Calculated properties

Within DFT (r2SCAN), La4Cu2Ag5 (P2/m) is found to have an unscreened intraband plasma energy of 3.43 eV, an unscreened plasma energy (minimum over polarisation directions) of 3.16 eV, an energy of the lowest-lying plasmon of 10.77 eV, a −Re(ε)/Im(ε) at a wavelength of 633 nm of 0.59, a solar absorptance α<sub>s</sub> (opaque) of 37 % and a visible transmittance T<sub>vis</sub> at a film thickness of 10 nm of 40 %.